## NbZrGe in I4/mmm, no. 139
r2SCAN results
volume: 18.6 Å³/atom